Calculated properties

Formula; Symmetry; System; Theory; Remark; Result
Al2Se2S; Cm, #8; -; r2SCAN+D3(BJ); -; average distance from the Al site to its first coordination shell 2.454 Å
Cu2C4N2H4IBr; P1, #1; -; r2SCAN+D3(BJ); -; formation energy from the elements -0.14 eV/atom
MgSc2HfN4; P2/m, #10; -; RPA@r2SCAN; -; formation energy from the elements -1.82 eV/atom
digallium pentatelluride; I4/m, #87; uniaxially strained by +0.75% along [100]; PBEsol; -; frequency of the lowest Γ-point optical mode (negative values denote imaginary frequencies) 59.77 cm-1
Ca2HfZrP4; P2/m, #10; -; vdW-DF2; -; electronic density of states near the Fermi level (within about 0.2 eV) 0.116 states/eV per atom
CaCrMnP2; I-4m2, #119; -1.5% biaxial strain parallel to (100); SCAN+rVV10; -; "electronic density of states near the Fermi level (within about 0.2 eV) 0.416 states/eV per atom; degree of spin polarisation around EF -14.32 %; highest spin moment of any atom 1.962 μB"
Rh4NiAu; P4/mmm; -; MACE-MPA-0 (machine-learned potential); without LO-TO splitting; highest Γ-point phonon frequency 214 cm-1
WTiGeSi3; P4/mmm, #123; -; r2SCAN; -; "300 K lattice-scattering resistivity in the basal plane 18.48 uOhm cm; phonon-limited resistivity along the c axis at room temperature 30.65 uOhm cm; λ 0.404; conduction-electron mean free path at room temperature 8.802 nm"
AgBS2; I-42d; -1% biaxial strain in the (001) plane; r2SCAN; -; "strain energy 1.158 meV atom⁻¹; average in-plane stress (σxx + σyy)/2 (tensile > 0) -1.124 GPa"
calcium orthogermanate; Ama2, #40; -; PBEsol; -; static dielectric constant ε0 15.6
CuAl5O8; F-43m, #216; -; r2SCAN; -; mean atomic volume 9.2 Å³/atom
HfTi2SiO8; Cmm2, #35; -; LDA; -; calculated energy band gap 1.64 eV